First-principles data

crystal; space group; system; functional; density of states within about 0.2 eV of the Fermi level [states/eV per atom]
YNiP2(100) surface; I-4m2, #119; slab thickness = 5.7 Å; GGA-PBEsol; 0.547